r²SCAN run on Ta10BiSb (tantalum bismuth antimonide) [C2/m] (remark: doubtful: a label or description may not fit the structure that was computed) finished: mixing enthalpy with respect to Cmmm Ta5Bi and Cmmm Ta5Sb = 2.101 meV/atom